First-principles data

When La-substituted wurtzite Al₀.₆₇Sc₀.₃₃N (8.33% cation-site substitution) ((0001) epitaxial film, +3% biaxial strain, alloy modeled by one Al₂₈Sc₁₆La₄N₄₈ SQS) is calculated with HSE06 on r2SCAN+rVV10 geometries (remark: this method missed its lab check), the theoretical band gap (counting any defect levels) is 3.6 eV.
We ran ωB97M-V//ωB97X-D3(BJ) on the gas-phase dissociative electron attachment e⁻ + SiH(NHtBu) → SiH + NHtBu⁻ (remark: not checked against measurements) and found that its 0 K thermochemical limit for the reaction is 3.64 eV.
We ran r2SCAN+rVV10 on MoCl5 adsorbed on a full inhibitor layer of hexanethiol (bound by HexSH + OH* → C6H13S* + H2O; 4.5 per nm²), less one molecule per cell, on amorphous Al₂O₃ with 7.2 OH per 100 Å² of surface (supercell area of 1.11 nm²) (remark: not checked against measurements; includes a rearrangement of the surface; one patch of a glass that a learned potential made; the slab has a lower form) and found that its energy change on adsorption of the intact molecule (negative if bound) is -0.90 eV.
We ran DD-RSH-CAM on a substitutional Ca impurity at the Ga site (CaGa) in GaInO₄Zn (R3m, no. 160) (remark: a lower state may be missing; the carriers may be the host's own; a charge may not be stable; the host's gap may be too wide; this method missed its lab check) and found that its ε(+1/0) − E_v is 0.74 eV and its E_c − ε(+1/0) is 3.73 eV.